First-principles data

r2SCAN predicts that VRuRhGa in P4mm has an EFG Vzz (V) of 2.66 ×10²¹ V/m², an EFG asymmetry parameter η at the V site of 0.00, a magnitude of CQ(V) of 3.35 MHz, a maximum vanadium nuclear quadrupole resonance (NQR) frequency of 0.717 MHz, an EFG Vzz (Ru) of -1.70 ×10²¹ V/m² and an EFG asymmetry parameter η at the Ru site of 0.00.

r2SCAN predicts that tetragonal GaIr3W2 in P4/mmm, tetragonal has an EFG Vzz (W) of 6.68 ×10²¹ V/m², an EFG asymmetry parameter η at the W site of 0.00, an EFG Vzz (Ga) of -2.53 ×10²¹ V/m², an EFG asymmetry parameter η at the Ga site of 0.00, a magnitude of CQ(Ga) of 10.5 MHz and a maximum gallium nuclear quadrupole resonance (NQR) frequency of 5.23 MHz.

r2SCAN+rVV10 gives monoclinic TiCu2Na2Te4 in C2/m, monoclinic an EFG Vzz (Na) of 0.31 ×10²¹ V/m², an EFG asymmetry parameter η at the Na site of 0.66, a magnitude of CQ(Na) of 0.788 MHz, a maximum sodium nuclear quadrupole resonance (NQR) frequency of 0.422 MHz, an EFG Vzz (Cu) of 0.82 ×10²¹ V/m² and an EFG asymmetry parameter η at the Cu site of 0.23.

r2SCAN+rVV10 predicts that Cu2SnTe4 in I-42m has an EFG Vzz (Cu) of -0.28 ×10²¹ V/m², an EFG asymmetry parameter η at the Cu site of 0.00, a magnitude of CQ(Cu) of 1.48 MHz, a maximum copper nuclear quadrupole resonance (NQR) frequency of 0.742 MHz, an EFG Vzz (Sn) of 1.74 ×10²¹ V/m² and an EFG asymmetry parameter η at the Sn site of 0.00.

r2SCAN predicts that tetragonal CrMgSc2C in P4/mmm, tetragonal has an EFG Vzz (Sc) of -6.70 ×10²¹ V/m², an EFG asymmetry parameter η at the Sc site of 0.24, a magnitude of CQ(Sc) of 35.7 MHz, a maximum scandium nuclear quadrupole resonance (NQR) frequency of 7.60 MHz, an EFG Vzz (Mg) of -0.27 ×10²¹ V/m² and an EFG asymmetry parameter η at the Mg site of 0.00.

r2SCAN+rVV10 predicts that tetragonal PtCs2Br2F4 in I4/mmm, tetragonal has an EFG Vzz (Cs) of 7.96 ×10²¹ V/m², an EFG asymmetry parameter η at the Cs site of 0.00, a magnitude of CQ(Cs) of 0.660 MHz, a maximum cesium nuclear quadrupole resonance (NQR) frequency of 0.141 MHz, an EFG Vzz (Br) of 55.5 ×10²¹ V/m² and an EFG asymmetry parameter η at the Br site of 0.00.

r2SCAN predicts that orthorhombic ZnMgRbF6 in Imma, orthorhombic has an EFG Vzz (Rb) of -0.68 ×10²¹ V/m², an EFG asymmetry parameter η at the Rb site of 0.16, a magnitude of CQ(Rb) of 2.19 MHz, a maximum rubidium nuclear quadrupole resonance (NQR) frequency of 1.10 MHz, an EFG Vzz (Mg) of -1.32 ×10²¹ V/m² and an EFG asymmetry parameter η at the Mg site of 0.66.

r2SCAN predicts that BaZn4Sn3 in P4/mmm has an EFG Vzz (Ba) of 0.99 ×10²¹ V/m², an EFG asymmetry parameter η at the Ba site of 0.00, a magnitude of CQ(Ba) of 5.62 MHz, a maximum barium nuclear quadrupole resonance (NQR) frequency of 2.81 MHz, an EFG Vzz (Zn) of -2.15 ×10²¹ V/m² and an EFG asymmetry parameter η at the Zn site of 0.53.

r2SCAN predicts that tetragonal InMn2Zr3 in P4/mmm, tetragonal has an EFG Vzz (Mn) of -1.51 ×10²¹ V/m², an EFG asymmetry parameter η at the Mn site of 0.00, a magnitude of CQ(Mn) of 12.0 MHz, a maximum manganese nuclear quadrupole resonance (NQR) frequency of 3.60 MHz, an EFG Vzz (In) of -11.2 ×10²¹ V/m² and an EFG asymmetry parameter η at the In site of 0.00.

r2SCAN+rVV10 gives orthorhombic Cs5As2Br2 in Cmce, orthorhombic an EFG Vzz (As) of -24.4 ×10²¹ V/m², an EFG asymmetry parameter η at the As site of 0.42, a magnitude of CQ(As) of 183 MHz, a maximum arsenic nuclear quadrupole resonance (NQR) frequency of 94.3 MHz, an EFG Vzz (Br) of 1.80 ×10²¹ V/m² and an EFG asymmetry parameter η at the Br site of 0.13.

r2SCAN predicts that trigonal Ga2Rh3Zr in P-3m1, trigonal has an EFG Vzz (Zr) of -1.60 ×10²¹ V/m², an EFG asymmetry parameter η at the Zr site of 0.00, a magnitude of CQ(Zr) of 6.81 MHz and a maximum zirconium nuclear quadrupole resonance (NQR) frequency of 2.04 MHz.

r2SCAN predicts that monoclinic Au2RhBa6 in P2_1/c, monoclinic has an EFG Vzz (Rh) of -2.31 ×10²¹ V/m² and an EFG asymmetry parameter η at the Rh site of 0.65.

r2SCAN+U predicts that triclinic SrVB2O6 in P-1, triclinic has an EFG Vzz (Sr) of -3.23 ×10²¹ V/m², an EFG asymmetry parameter η at the Sr site of 0.65, a magnitude of CQ(Sr) of 23.8 MHz, a maximum strontium nuclear quadrupole resonance (NQR) frequency of 3.83 MHz, an EFG Vzz (V) of 6.93 ×10²¹ V/m² and an EFG asymmetry parameter η at the V site of 0.32.

r2SCAN gives orthorhombic Rh5NbSc2 in Pbam, orthorhombic an EFG Vzz (Sc) of 0.52 ×10²¹ V/m², an EFG asymmetry parameter η at the Sc site of 0.06, a magnitude of CQ(Sc) of 2.75 MHz, a maximum scandium nuclear quadrupole resonance (NQR) frequency of 0.590 MHz, an EFG Vzz (Nb) of -3.45 ×10²¹ V/m² and an EFG asymmetry parameter η at the Nb site of 0.86.

r2SCAN predicts that rhombohedral Sr6CaHfB6O18 in R-3, rhombohedral has an EFG Vzz (Sr) of -6.22 ×10²¹ V/m², an EFG asymmetry parameter η at the Sr site of 0.89, a magnitude of CQ(Sr) of 45.9 MHz, a maximum strontium nuclear quadrupole resonance (NQR) frequency of 7.13 MHz, an EFG Vzz (Ca) of -1.09 ×10²¹ V/m² and an EFG asymmetry parameter η at the Ca site of 0.00.

r2SCAN predicts that tetragonal CoZrLa in P4/nmm, tetragonal has an EFG Vzz (La) of 8.91 ×10²¹ V/m², an EFG asymmetry parameter η at the La site of 0.00, a magnitude of CQ(La) of 44.4 MHz, a maximum lanthanum nuclear quadrupole resonance (NQR) frequency of 9.51 MHz, an EFG Vzz (Zr) of 5.67 ×10²¹ V/m² and an EFG asymmetry parameter η at the Zr site of 0.00.